First-principles data

trigonal RuRh<sub>2</sub>Co<sub>2</sub> [No. 156], Au<sub>Co</sub> (next to 9 Co and 3 Rh), doped with 25% gold | DFT-PBEsol | DOS near E<sub>F</sub> (about ±0.4 eV) 1.239 states/eV per atom | electron spin polarization in an energy window around E<sub>F</sub> -8.89 % | cell spin magnetic moment 4.87 μ_B | maximum site-projected spin moment 1.763 μ_B